* loss of one O atom from adsorbed CHCHCCHCHCHCO to the Rh(100) surface, leaving CHCHCCHCHCHC* and O*: harmonic transition-state theory on optB88-vdW//rev-vdW-DF2 (remark: the same calculation in rev-vdW-DF2 missed its lab check on barriers) lg(k_fwd/s⁻¹) at 200 °C -2.3, lg(k_fwd/s⁻¹) at 300 °C 0.3, lg(k_fwd/s⁻¹) at 400 °C 2.2, base-10 logarithm of the per-site reverse rate constant in s⁻¹ at 300 °C and unit coverages 2.1
* reaction Ru(CH3C(CH2)CC(CH2)CH3)(dmpd)* → Ru(dmpd)* + CH3C(CH2)CC(CH2)CH3* on Ru(10-11), dmpd: 2,4-dimethylpentadienyl: harmonic transition-state theory on rev-vdW-DF2 (remark: this method missed its lab check on barriers; close to its periodic image, so may depend on the cell's size) lg(k_fwd/s⁻¹) at 200 °C 7.3, lg(k_fwd/s⁻¹) at 300 °C 8.4, lg(k_fwd/s⁻¹) at 400 °C 9.2
* reaction Ir(EtCp)(chd)* → Ir(chd)* + (EtCp)* on Ir(111) precovered with 5.0 O per nm², 1.61 nm² cell, chd: 1,3-cyclohexadiene: harmonic transition-state theory on RPBE//rev-vdW-DF2 (remark: an adsorbed state may be short-lived; DFT didn't follow the whole path; may be too fast, as any rise to the separated fragments isn't counted; the reactant is unbound in this method, so this means little) lg(k_fwd/s⁻¹) at 200 °C -6.9, lg(k_fwd/s⁻¹) at 300 °C -3.7, lg(k_fwd/s⁻¹) at 400 °C -1.4
* aluminum-assisted abstraction MoO2I2* + Al* → MoO2I* + AlI* on Mo(110) precovered with 14.3 Al per nm², 1.12 nm² cell: harmonic transition-state theory on rev-vdW-DF2 (remark: this method missed its lab check on clean surfaces' barriers; it may split as it lands; only an estimate, as no saddle converged; may be too fast, as any rise to the separated fragments isn't counted) log10 of the forward rate constant in site⁻¹ s⁻¹ at 200 °C and unit coverages 6.0, log10 of the forward rate constant in site⁻¹ s⁻¹ at 300 °C and unit coverages 7.1, log10 of the forward rate constant in site⁻¹ s⁻¹ at 400 °C and unit coverages 7.9
* Co(CO)2(NO)(ads) → Co(CO)(NO)(ads) + CO(ads) on mixed-terminated (Co/Si) CoSi2(110): harmonic transition-state theory on RPBE//rev-vdW-DF2 (remark: the saddle has no imaginary mode on a rigid slab) lg(k_fwd/s⁻¹) at 200 °C 12.3, lg(k_fwd/s⁻¹) at 300 °C 12.3, lg(k_fwd/s⁻¹) at 400 °C 12.3, base-10 logarithm of the per-site reverse rate constant in s⁻¹ at 300 °C and unit coverages 7.0